1. a-InGaZnO (In:Ga:Zn = 3:1:1), Ga atom (bonded to 5 O at 1.88 to 2.01 Å), defect-free, quenched sample 2: LAK on r²SCAN geometries (remark: such values missed their lab check; a learned potential made the glass) nuclear quadrupole coupling constant C_Q of ⁷¹Ga 7.1 MHz
2. AsH₃ adsorbed on the (0001) face of β-Si₃N₄ carrying 6.0 × 10¹⁴ cm⁻² OH and 6.0 × 10¹⁴ cm⁻² NH, coverage 0.67 per nm², intact: RPBE-D3//r²SCAN+rVV10 (remark: not checked against measurements; the surface is metastable, as it has a lower form) adsorption energy E_ads (negative = exothermic) -0.27 eV
3. amorphous In-Ga-Zn oxide (In:Ga:Zn = 10:1:1), O atom (bonded to 4 In; 3.92 Å from the defect) at interstitial H (charge -1; as a hydroxyl; nearest metals In at 2.4 Å, In at 2.5 Å, In at 2.6 Å, In at 2.7 Å and In at 2.9 Å): r2SCAN (remark: such values missed their lab check; a learned potential made the glass; the structure isn't a minimum in HSE06; it may ionize in a larger cell; metals trap two of the electrons, and in HSE06 such forms are almost never as stable as charge +1; includes a lasting rearrangement of the glass) ¹⁷O quadrupolar coupling constant C_Q 1.10 MHz, asymmetry parameter of the nuclear quadrupole interaction 0.32
4. amorphous HfO₂ with 6.7 OH/nm², reaction HCOOH → O2CH* + H* (by O-H scission), 1.19 nm² cell: ωB97M-V//r²SCAN+rVV10 (remark: not checked against measurements; one patch of a glass that a learned potential made; other bonds change too) ΔE_r for forming the adsorbed products from the non-interacting reactants -1.46 eV